Cl substituting for Co at the Σ11 (113)[1-10] symmetric tilt grain boundary in fluorite CoSi2, one solute atom per 0.94 nm² | PBEsol (remark: not checked against measurements; the solute relaxes over 1 Å off that site) | segregation energy from a substitutional site in bulk CoSi2 (negative if bound) (most stable site) -0.82 eV